Computed values

| Crystal | Symmetry | Case | Theory | Remark | log₁₀[Φ/(atoms m⁻¹ s⁻¹)] at 100 °C | log₁₀[Φ/(atoms m⁻¹ s⁻¹)] at 400 °C | log₁₀[Φ/(atoms m⁻¹ s⁻¹)] at 800 °C |
|---|---|---|---|---|---|---|---|
| Co | P63/mmc | C migration by the interstitial mechanism, ferromagnetic, in the fastest direction, within the (001) plane, under 1 bar each of CH4 and H2, as if the solution stayed dilute and no compound formed | RPBE + harmonic transition-state theory | this method missed its lab check on diffusivities | -13.1 | 5.4 | 14.2 |
| Mo3Si | Pm-3n | P hopping between interstitial positions, PH3 and H2 partial pressures of 1 bar each, dilute-solution approximation, compound formation neglected | r2SCAN+rVV10 + harmonic transition-state theory on rescaled r2SCAN geometries and vibrations | not checked against measurements | -50.0 | -17.5 | -2.3 |
| NbC | Fm-3m | O hopping between interstitial positions, ground state O on a C site with the C atom pushed out, 1 bar each of H2O and H2, dilute limit, no compound formation | RPBE + harmonic transition-state theory on rescaled r2SCAN geometries and vibrations | not checked against measurements; the defect's cell may have distorted, which slightly raises its energy; reaching this path from the most stable site may cost more | -52.6 | -20.1 | -4.8 |
| Ni3Al | Pm-3m | I hopping between interstitial positions, ground state I on an Al site with the Al atom pushed out, 1 bar each of HI and H2, dilute limit, no compound formation | r2SCAN+rVV10 + harmonic transition-state theory on rescaled r2SCAN geometries and vibrations | not checked against measurements; run without spin, though r2SCAN would give the crystal moments; the lowest interstitial has a host atom off its site, which may take a high barrier to reach; in the undisturbed crystal it would dissolve less, bind to vacancies much more strongly and perhaps move faster; the small cell strains the interstitial, raising its energy; the small cell strains the saddle, raising its energy; one saddle of the network is mostly a move of host atoms, with an assumed prefactor; reaching this path from the most stable site may cost more | -88.8 | -41.7 | -19.9 |